Crystal & Symmetry & System & Functional & Remark & Largest spin moment on one atom [μB] \\
\hline
PuBr3-type NdBr3 & - & two-dimensional (2D) nanosheet, 1 layer & rVV10+U & - & 2.883 \\
MgMn2Cl6 & C2/m & - & r2SCAN+rVV10 & not the ground state & 4.566 \\
BiInMn2O6 & R3 & - & r2SCAN-L & - & 4.117 \\
NiMoF6 & R-3 & neutral interstitial copper atom (Cu_i), 32-atom cell & r²SCAN & doubtful: the result may have an error that comes from the set-up or the analysis & 1.733 \\
AmOCl & P4/nmm & (101) surface, 10.2 Å film & r²SCAN & - & 5.433 \\
(0 0 1)-oriented K2PuCl6 surface & C2/m & 12.0 Å film & r²SCAN & doubtful: the cells may be in different spin or electronic states, so their differences needn't come from the stated change & 4.100 \\
BaInCrF6 & P3m1 & Hg substituting for In, 1 in 6 & PBEsol & - & 2.444 \\
Eu2H3Br & P-3m1 & - & r²SCAN & - & 6.559 \\